Computed values

* interstitially incorporated Co in amorphous GeO2, charge state q = 0, arithmetic mean over cells: r²SCAN+rVV10 on r²SCAN geometries (remark: not checked against measurements; a learned potential made the glass; charge or spin leaves the guest in some cells) energy barrier to migrate 10 Å from the most stable site 2.73 eV